With r²SCAN+rVV10, we obtain for the etch step CF4(g) → CF3 (near the surface, with no covalent bond to it) + F (on 1 Ga) (CF4 breaking its C-F bond) on adsorbate-free GaP(110) (1.25 nm² surface cell) a qTS(Ga) of the reacting atom (Bader) of 1.17 e, a qTS(C) of the reacting atom (Bader) of 2.18 e and a qTS(F) of the reacting atom (Bader) of -0.71 e.